Simulation summary

a mean-field microkinetic model on r2SCAN+rVV10//rev-vdW-DF2 (worse than guessing on published processes) gives rhodium thermal ALD on a Rh(111) substrate with [Rh(hfac)(CO)2] as precursor and CH3CH2I and H2 as first and second co-reactants (doses: 10 Pa for 2 s then 100 Pa for 10 s then 100 Pa for 10 s, with 5 s purges, hfac: hexafluoroacetylacetonate) (remark: this model missed its lab check; the model has no sink for the precursor's carbon, so any that stays limits growth; the slab's lower magnetic state isn't used; self-limited growth) a net Rh atom uptake per ALD cycle at 200 °C of 1.6 atoms/nm², a net Rh atom uptake per ALD cycle at 300 °C of 3.9 atoms/nm² and a net Rh atom uptake per ALD cycle at 400 °C of 3.6 atoms/nm².